aqueous conversion of [Ni(CH2N5)2(OH)(H2O)3]⁻ (octahedral, triplet, ligand bound by 2 ring N) to [Ni(CH2N5)2(OH)(H2O)]⁻ (square planar, singlet, ligand bound by 2 ring N), balanced by liquid water; ligand, in any protonation state: 5-aminotetrazolate | ωB97M-V/SMD//B3LYP-D4 with no outer waters (remark: not checked against measurements; a species may have a lower form) | ΔG° at 25 °C: 34.5 kJ/mol
aqueous conversion of [Cd(C4H4O6)(OH)(H2O)2]⁻ (distorted octahedral, singlet, ligand bound by 2 alcohol OH and 1 carboxyl O, protonated at coordinated alcohol O ×2) to [Cd(C4H4O6)(OH)(H2O)]⁻ (tetrahedral, singlet, ligand bound by 1 alcohol OH and 1 carboxyl O, protonated at alcohol O and coordinated alcohol O), balanced by liquid water; ligand, in any protonation state: L-tartrate | ωB97M-V/SMD//B3LYP-D4 with no outer waters (remark: not checked against measurements) | ΔG° at 25 °C: 10.1 kJ/mol
aqueous conversion of [As(C2H4NO2)2(OH)] (seesaw, singlet, ligand bound by 2 amine N and 1 carboxyl O) to [AsO(C2H4NO2)(C2H5NO2)] (seesaw, singlet, ligand bound by 1 amine N and 2 carboxyl O, protonated at amine N), balanced by liquid water; ligand, in any protonation state: glycinate | r2SCAN-D4/SMD//B3LYP-D4 with no outer waters (remark: not checked against measurements) | ΔG° at 25 °C: -5.8 kJ/mol
aqueous conversion of [Zr(C2H3O3)(OH)(H2O)5]²⁺ (dodecahedral, singlet, ligand bound by 1 alcohol OH and 1 carboxyl O, protonated at coordinated alcohol O) to [Zr(C2H3O3)(OH)(H2O)4]²⁺ (pentagonal bipyramidal, singlet, ligand bound by 1 alcohol OH and 1 carboxyl O, protonated at coordinated alcohol O), balanced by liquid water; ligand, in any protonation state: glycolate | LC-ωPBE-D3(BJ)/SMD//B3LYP-D4 with no outer waters (remark: not checked against measurements) | ΔG° at 25 °C: -13.6 kJ/mol
the aqueous conversion of [NbO(C2H4NO2)(C2H5NO2)(OH)2] (distorted octahedral, singlet, ligand bound by 1 amine N and 2 carboxyl O, protonated at amine N) to [NbO(C2H4NO2)2(OH)(H2O)] (pentagonal bipyramidal, singlet, ligand bound by 2 amine N and 2 carboxyl O), balanced by liquid water; ligand, in any protonation state: glycinate | LC-ωPBE-D3(BJ)/SMD//B3LYP-D4 with no outer waters (remark: not checked against measurements) | ΔG° at 25 °C: 4.7 kJ/mol
aqueous conversion of [Mo(C2O4)(OH)2(H2O)2] (distorted octahedral, triplet, ligand bound by 2 carboxyl O) to [MoO(C2O4)(H2O)3] (octahedral, singlet, ligand bound by 2 carboxyl O), balanced by liquid water; ligand, in any protonation state: oxalate | LC-ωPBE-D3(BJ)/SMD//B3LYP-D4 with no outer waters (remark: not checked against measurements) | ΔG° at 25 °C: 12.6 kJ/mol
aqueous conversion of [TiO(C6H5NO2)(H2O)4]²⁺ (distorted octahedral, singlet, ligand bound by 1 carboxyl O, protonated at ring N) to [Ti(C6H5NO2)(OH)2(H2O)3]²⁺ (octahedral, singlet, ligand bound by 1 carboxyl O, protonated at ring N), balanced by liquid water; ligand, in any protonation state: picolinate | ωB97M-V/SMD//B3LYP-D4 with no outer waters (remark: not checked against measurements) | ΔG° at 25 °C: 2.6 kJ/mol
aqueous conversion of [FeI(H2O)5]⁺ (octahedral, quintet) to [FeI(H2O)4]⁺ (trigonal bipyramidal, quintet), water in the balanced reaction taken as liquid | r2SCAN-D4/SMD//B3LYP-D4 with no outer waters (remark: not checked against measurements) | ΔG° at 25 °C: 6.7 kJ/mol
aqueous conversion of [Bi(C2H6NO)(C2H8NO)(H2O)4]³⁺ (distorted pentagonal bipyramidal, singlet, ligand bound by 1 alcohol O, 1 alcohol OH and 1 amine N, protonated at amine N and coordinated alcohol O) to [Bi(C2H7NO)(C2H8NO)(OH)(H2O)4]³⁺ (pentagonal bipyramidal, singlet, ligand bound by 1 alcohol O and 1 alcohol OH, protonated at amine N ×2 and coordinated alcohol O), balanced by liquid water; ligand, in any protonation state: ethanolamine | ωB97M-V/SMD//B3LYP-D4 with no outer waters (remark: not checked against measurements) | ΔG° at 25 °C: 19.7 kJ/mol
aqueous conversion of [Zn(C6H5N3)2(H2O)4]²⁺ (octahedral, singlet, ligand bound by 2 ring N, protonated at ring N ×2) to [Zn(C6H5N3)2(H2O)2]²⁺ (tetrahedral, singlet, ligand bound by 2 ring N, protonated at ring N ×2), balanced by liquid water; ligand, in any protonation state: benzotriazole | ωB97M-V/SMD//B3LYP-D4 with no outer waters (remark: not checked against measurements) | ΔG° at 25 °C: 17.5 kJ/mol
aqueous conversion of [Cu(C8H4O4)(H2O)2]⁻ (T-shaped, singlet, ligand bound by 1 carboxyl O) to [Cu(C8H4O4)(H2O)3]⁻ (tetrahedral, singlet, ligand bound by 1 carboxyl O), balanced by liquid water; ligand, in any protonation state: phthalate | ωB97M-V/SMD//B3LYP-D4 with no outer waters (remark: not checked against measurements) | ΔG° at 25 °C: 4.9 kJ/mol
aqueous conversion of [TiO(H3SiO4)2(OH)2]²⁻ (distorted square pyramidal, singlet, ligand bound by 2 O, protonated at O ×6) to [Ti(H3SiO4)2(OH)4]²⁻ (octahedral, singlet, ligand bound by 2 O, protonated at O ×6), balanced by liquid water; ligand, in any protonation state: silicate | LC-ωPBE-D3(BJ)/SMD//B3LYP-D4 with no outer waters (remark: not checked against measurements) | ΔG° at 25 °C: 18.3 kJ/mol